First-principles data

We ran ωB97M-V//ωB97X-D3(BJ) on the gas-phase dissociation Sn(tBu)(NMe2)⁺ → Sn(NMe2)⁺ + tBu (remark: not checked against measurements) and found that its fragmentation energy at 0 K is 1.22 eV.
When a Cl atom (bonded to Mo, and to 2 Ru of the surface; one of 2 alike) of intact adsorbed MoCl5 on clean Ru(0001) surface (coverage 0.99 per nm²) is calculated with RPBE ΔSCF on r²SCAN+rVV10 geometries (remark: its lab check passed, but had no case like this), the Cl 2p3/2 core-electron binding energy (CEBE) from E_F on a scale anchored to one measured line is 198.87 eV.
When a freestanding (110)-oriented tetragonal HfO2 (P42/nmc) thin film with a thickness of 6 cation layers (indexed on a 3.6 × 3.6 × 5.2 Å cell, at +1.5% biaxial strain, bare, held to its symmetry) is calculated with HSE06 on r²SCAN+rVV10 geometries (remark: not checked against measurements), the energy of the equally strained parent crystal relative to the unstrained bulk monoclinic (P21/c) phase is 171.7 meV per cation.
We ran ωB97M-V//r²SCAN+rVV10 on the reaction O-SiMe3* + AlCl3 → O-AlCl2* + SiMe3Cl (inhibitor's displacement; following O-H* + SiMe3(NMe2) → O-SiMe3* + HNMe2; the grafted Si is bonded to one O of the surface) on α-cristobalite SiO2(101) with 4.9 single silanols per nm² (1.63 nm² cell) (remark: not checked against measurements) and found that its energy of adsorption before reaction, with negative values for bound states is -1.66 eV and its reaction energy from separated reactants to separated products, best site found is -0.91 eV.
We ran PBE0-D3(BJ) on gaseous Ru(tfac)2 (tfac: trifluoroacetylacetonato) and found that its coordination bond length Ru-O, central atom to ligand is 1.997 angstrom, its IAO atomic charge at the Ru centre is 1.02 e and its Bader charge of the central Ru atom is 1.30 e.
We ran DD-r²SCAN on substitutional chromium on the aluminum site in α-Al2O3 (space group R-3c, rhombohedral) (net spin 1 μB at charge +2 and 2 μB at charge +1) (remark: such values missed their lab check) and found that its lattice relaxation energy in charge state +2, starting from the relaxed structure of charge state +1 is 1.13 eV, its Huang–Rhys S of the final charge state +2 after a vertical transition at the geometry of charge state +1 is 15, its effective phonon energy ħΩ in charge state +2, along the +2/+1 configuration coordinate is 65 meV, its lattice relaxation energy in charge state +1, starting from the relaxed structure of charge state +2 is 1.36 eV, its Huang–Rhys S of the final charge state +1 after a vertical transition at the geometry of charge state +2 is 19 and its effective phonon energy ħΩ in charge state +1, along the +2/+1 configuration coordinate is 62 meV.
We ran LDA on antipolar orthorhombic (Pbca) HfO2 doped with 3.12 cat.% C (stress-free, one quasi-random Hf31CO64 cell) (remark: not checked against measurements) and found that its shortest lattice parameter of the pseudocubic cell is 4.958 angstrom, its intermediate pseudocubic lattice constant is 5.006 angstrom and its longest edge of the pseudocubic cell is 5.174 angstrom.
When an N atom (bonded to H, N and C) of intact adsorbed benzotriazole on clean Si(100)-p(2×2) surface with asymmetric dimers (coverage 0.85 per nm²) is calculated with r²SCAN on r²SCAN+rVV10 geometries (remark: less sure, as electrons probably drifted into a level that the hole pulls down), the Bader charge on N in the core-hole state, including the charge of the hole is -0.97 e and the change in adsorbate Bader electron population from the ground state to the core-hole state (overestimates electron transfer) is 0.50.